First-principles data

compound	space group	method	largest on-site spin moment [μ_B]
Co3BAsO7	Cm	PBE+U	2.730